Calculated properties

ordered La$_3$As$_{1.5}$Sb$_{0.5}$Bi (C2/m) by WC (remark: doubtful: it includes the strain energy of another functional's geometry) => mixing energy relative to La$_2$AsBi and La$_2$AsSb in the P4/mmm structure -0.130 meV/atom